Simulation summary

K<sub>2</sub>WSe<sub>4</sub> (No. 62) was studied in r2SCAN+rVV10, where its formation enthalpy equals -0.95 eV atom⁻¹.

Within DFT-r2SCAN, HfTi<sub>2</sub>N (No. 65) is found to have a formation enthalpy of -1.12 eV atom⁻¹.

GaAl<sub>2</sub>N<sub>3</sub> (No. 8) was studied in DFT-r2SCAN, where its formation enthalpy equals -1.30 eV atom⁻¹.

Within r2SCAN+U, Ag<sub>3</sub>FeV<sub>2</sub>O<sub>8</sub> (No. 15) is found to have a formation enthalpy of -1.58 eV atom⁻¹.

Within r2SCAN+rVV10, Cd2MnTe3 (P3m1) is found to have a formation enthalpy of -0.52 eV atom⁻¹.

YFe<sub>2</sub>Al (No. 194) was studied in DFT-r2SCAN, where its formation enthalpy equals -0.19 eV atom⁻¹.

P-Ti<sub>3</sub>AlC was studied in DFT-r2SCAN, where its formation enthalpy equals -0.67 eV atom⁻¹.

Ti<sub>3</sub>Tc<sub>2</sub>Sn (No. 164) was studied in DFT-PBEsol, where its formation enthalpy equals -0.49 eV atom⁻¹.